DFT results

amorphous phase of In-Ga-Zn-O with 10:1:1 cation stoichiometry, O atom (bonded to 3 In; 3.77 Å from the defect) at interstitial H (charge +1; as a hydroxyl; nearest metals Zn at 2.2 Å, In at 2.5 Å, In at 2.6 Å, In at 2.7 Å and In at 2.9 Å) by HSE06 on r2SCAN geometries (remark: such values missed their lab check; a learned potential made the glass) → quadrupole coupling C_Q of ¹⁷O 2.44 MHz
O interstitial in amorphous Ga-Zn-O (Ga:Zn = 1:2), at a site where it rests at charge 0 as a peroxide ion, with O bonded to Zn at 1.97 Å, Zn at 2.04 Å, Zn at 2.20 Å, and O bonded to Zn at 2.01 Å, Ga at 2.20 Å, Zn at 2.50 Å, Fermi level at the conduction band minimum, against ½O2 by HISS (remark: a learned potential made the glass; not checked against measurements, and a related check on crystals missed; one site in one model; includes a lasting rearrangement of the glass) → formation energy (charge -2) -2.15 eV
unsupported (111) nanosheet comprising 2 cationic layers of orthorhombic Pca21-HfO₂, polar axis along c, 4 H₂O adsorbed on each surface per 45 Å² cell by one-shot HSE06 on r2SCAN+rVV10 orbitals and geometries (remark: this method missed its lab check; some molecules are loosely bound and turn easily; sensitive to the arrangement of H; the k-mesh can miss a band edge) → ionisation energy (from the bulk band edge, polarization's positive face) 6.41 eV, ionisation energy (from the bulk band edge, polarization's negative face) 6.80 eV
non-crystalline InGaZnO₄ formed by cooling at 270 kelvin per picosecond, In atom (with a share of the trapped electrons; neighbours O at 2.07, 2.20, 2.33 and 2.39 Å; nearest metal In at 2.76 Å; 3.21 Å from the defect) at interstitial H (charge -1; as a hydroxyl; nearest metals In at 2.5 Å, In at 2.5 Å, In at 2.8 Å, Zn at 2.8 Å and In at 3.0 Å) by HSE06 ΔSCF on r2SCAN geometries (remark: not checked against measurements; a learned potential made the glass; metals trap two of the electrons, and in HSE06 such forms are almost never as stable as charge +1; without the cell's charged background, about 0.2 eV higher per unit of positive charge) → core-level In 3d binding-energy shift (relative to its element's mean in the defect-free film) -0.37 eV